Calculated properties

Calculations on the post-reaction complex of the ligand exchange SiH2I2 + Al(C2H5)3 → SiH2ICH2CH3 + Al(C2H5)2I in the gas phase (multiplicity = 1) with r²SCAN-D4//ωB97X-D3(BJ) (remark: not checked against measurements) yield an enthalpy at 298 K with respect to the infinitely separated reactants of -142.7 kJ mol⁻¹.
With PBE0-D3(BJ)//ωB97X-D3(BJ), we obtain for the post-reaction complex of the ligand exchange InF3 + SiCl4 → InClF2 + SiCl3F in the gas phase (multiplicity = 1) (remark: not checked against measurements) an enthalpy at 298 K with respect to the infinitely separated reactants of -142.1 kJ mol⁻¹.